stannite SnCdCu2S4, silver substitutional on copper (Ag_Cu), 1 of 8 replaced by GW (G0W0 from HSE06) -> calculated gap between filled and empty levels 0.732 eV